1. Pb₂(BO₃)Br [P321]: PBE magnetization M 0.0 μ_B/atom
2. NaSrCuC₄ [R3m]: r2SCAN magnetization M 0.0 μ_B/atom
3. CsCl-type ScPd: PBE magnetization M 0.0 μ_B/atom
4. CeCrB₄ [Pbam]: r2SCAN magnetization M 0.0 μ_B/atom